Computed values

Mg2PtO4 (Imma, No. 74) by HSE -> calculated E_g^dir 2.90 eV
SnH2·NH3·H2O (P2_1, No. 4) by the Bethe-Salpeter equation (on r²SCAN's bands) -> S_1 exciton binding energy (BSE) 0.921 eV, energy of the first bright exciton relative to the lowest singlet exciton 0.000 meV, energy spacing from the lowest singlet exciton (S_1) to the first nondark one 0.000 meV, total oscillator strength of the first bright excitonic transition 5.61 per nm³, oscillator strength f of the lowest-energy bright exciton, maximized over light polarization 16.8 per nm³, singlet–triplet exchange splitting of the lowest exciton 179.8 meV